compound; space group; method; result
rhombohedral Mo3Mg2O8; R3m, #160; r2SCAN; "shear modulus 72 GPa; tensile modulus 185 GPa"
orthorhombic Ti2BaGe2Te3; Cmcm, #63; r2SCAN; "D_calc 5.88 g cm⁻³; E_hull (compound itself excluded from the hull) 52 meV per atom; cohesive energy of the solid 4.20 eV/atom; N(EF) 0.24 per eV per atom"